Computed values

Task: estimate the B3LYP-D4/C-PCM result for the first transition state in the aqueous cleavage of the Zn-O bond of Zn(OH)(H2O)2-OZn(OH)(H2O)2 (a cluster model of an oxide of In, Ga, Zn or Sn, such as IGZO or ITO) by oxalic acid (3 further explicit waters, etchant at 1 mol/L, a path on which the metal first binds the new group; at this point: Zn-O forms).
Answer: Zn-O bond distance (bond to the leaving group) 1.929 Å, absolute value of the imaginary frequency 91 1/cm, bond-forming Zn–O distance 2.739 Å and angle θ between the incipient bond and the bond to the leaving group (LG) 82 °

Task: estimate the B3LYP-D4/C-PCM result for the second transition state in the aqueous cleavage of the Zn-O bond of Zn(OH)(H2O)2-OZn(OH)(H2O)2 (a cluster model of an oxide of In, Ga, Zn or Sn, such as IGZO or ITO) by HCl (3 further explicit waters, etchant at 1 mol/L, its parts already together, a path on which the metal first binds the new group; at this point: Zn-O forms and Zn-O breaks).
Answer: Zn-O bond distance (bond to the leaving group) 2.570 Å, absolute value of the imaginary frequency 123 1/cm, bond-forming Zn–O distance 2.119 Å and angle θ between the incipient bond and the bond to the leaving group (LG) 64 °

Task: estimate the ωB97X-D3(BJ) result for gaseous Zn(acac)2 (name: bis(acetylacetonato)zinc).
Answer: centre-to-ligand Zn–O distance 1.952 Å, smallest angle between two Zn–O bonds at the same Zn atom 96 ° and widest O–Zn–O angle 117 °

Task: estimate the B3LYP-D4/C-PCM result for the first transition state in the aqueous cleavage of the Zn-O bond of Zn(OH)(H2O)2-OZn(OH)(H2O)2 (a cluster model of an oxide of In, Ga, Zn or Sn, such as IGZO or ITO) by HF with H3O⁺ (3 further explicit waters, etchant at 1 mol/L, its parts already together, a path on which the metal first binds the new group; at this point: Zn-F forms).
Answer: Zn-O bond distance (bond to the leaving group) 1.950 Å, absolute value of the imaginary frequency 116 1/cm, bond-forming Zn–F distance 2.559 Å and angle θ between the incipient bond and the bond to the leaving group (LG) 89 °

Task: estimate the ωB97X-D3(BJ) result for gaseous Zn(OSiH3)⁻ (singlet, anion of: (siloxo)zinc).
Answer: interatomic distance d(Zn-O) 2.042 Å

Q: What does B3LYP-D4/C-PCM give for the intermediate in the aqueous cleavage of the Zn-O bond of Zn(OH)(H2O)2-OZn(OH)(H2O)2 (a cluster model of an oxide of In, Ga, Zn or Sn, such as IGZO or ITO) by acetic acid (3 further explicit waters, etchant at 1 mol/L, a path on which the metal first binds the new group; at this point: with the bond whole and a new group other than water on the metal)?
A: The Zn-O bond distance (bond to the leaving group) is 1.961 Å.

Task: estimate the B3LYP-D4/C-PCM result for the second transition state in the aqueous cleavage of the Zn-O bond of Zn(OH)(H2O)2-OGa(OH)2(H2O) (a cluster model of an oxide of In, Ga, Zn or Sn, such as IGZO or ITO) by H2O2 (keeping its O-O bond) (3 further explicit waters, etchant at 1 mol/L, a path on which the metal first binds the new group; at this point: Zn-O breaks).
Answer: Zn-O bond distance (bond to the leaving group) 2.837 Å and absolute value of the imaginary frequency 65 1/cm

Task: estimate the B3LYP-D4/C-PCM result for the second transition state in the aqueous cleavage of the Zn-O bond of Zn(OH)(H2O)2-OZn(OH)(H2O)2 (a cluster model of an oxide of In, Ga, Zn or Sn, such as IGZO or ITO) by NH3 (3 further explicit waters, etchant at 1 mol/L, a path on which the metal first binds the new group; at this point: Zn-O breaks).
Answer: Zn-O bond distance (bond to the leaving group) 2.622 Å and absolute value of the imaginary frequency 101 1/cm